Simulation summary

Neutral lithium at an interstitial site (Li_{i}) in CdS2TeZn2 in #156 (24 atoms per supercell) was studied in DFT-HSE06, where its computed width of the largest electronic gap close to EF equals 1.083 eV and its computed ε(lowest unoccupied) − ε(highest occupied) equals 0.000 eV.
Within rev-vdW-DF2, cubic hafnium pyrovanadate in #205 is found to have a computed width of the largest electronic gap close to EF of 2.657 eV and a computed ε(lowest unoccupied) − ε(highest occupied) of 2.657 eV.
Within DFT (LDA), Al3N8Sc5 in #166 is found to have a computed width of the largest electronic gap close to EF of 0.309 eV and a computed ε(lowest unoccupied) − ε(highest occupied) of 0.309 eV.
Strontium substituting for lanthanum (Sr_{La}) in C2La2N4O in #15 (site fraction 1/8) was studied in DFT-HSE06, where its computed width of the largest electronic gap close to EF equals 4.598 eV and its computed ε(lowest unoccupied) − ε(highest occupied) equals 0.000 eV.
Within DFT-HSE06, silver substituting for zinc (Ag_{Zn}) in HgSe2Zn in #115 (site fraction 1/8) is found to have a computed width of the largest electronic gap close to EF of 0.784 eV and a computed ε(lowest unoccupied) − ε(highest occupied) of 0.000 eV.
Within DFT-r2SCAN, lead substituting for strontium (Pb_{Sr}) in strontium tungstate in #15 (site fraction 1/4) is found to have a computed width of the largest electronic gap close to EF of 4.456 eV and a computed ε(lowest unoccupied) − ε(highest occupied) of 4.456 eV.
Br3Cs5I2 in #12 was studied in DFT-HSE06, where its computed width of the largest electronic gap close to EF equals 4.928 eV and its computed ε(lowest unoccupied) − ε(highest occupied) equals 4.928 eV.
Within DD-r²SCANH, Al2N8Sn3Zn3 in #81 is found to have a computed width of the largest electronic gap close to EF of 2.086 eV and a computed ε(lowest unoccupied) − ε(highest occupied) of 2.086 eV.
Within HSE06+D3(BJ), Ga2STe in #8 is found to have a computed width of the largest electronic gap close to EF of 1.877 eV and a computed ε(lowest unoccupied) − ε(highest occupied) of 1.877 eV.
Al2MoO6 in P42/mnm was studied in DFT-HSE06, where its computed width of the largest electronic gap close to EF equals 2.317 eV and its computed ε(lowest unoccupied) − ε(highest occupied) equals 2.317 eV.
Arsenic substituting for sulfur (As_{S}) (site 2 of 7) in Ag4CdGe2S7 in #9 (site fraction 1/14) was studied in DFT-r2SCAN (remark: doubtful), where its computed width of the largest electronic gap close to EF equals 0.281 eV.
Within DFT-HSE06, cadmium substituting for gallium (Cd_{Ga}) (site 3 of 3) in AlGaSb2 in #25 (site fraction 1/6) is found to have a computed width of the largest electronic gap close to EF of 0.776 eV and a computed ε(lowest unoccupied) − ε(highest occupied) of 0.000 eV.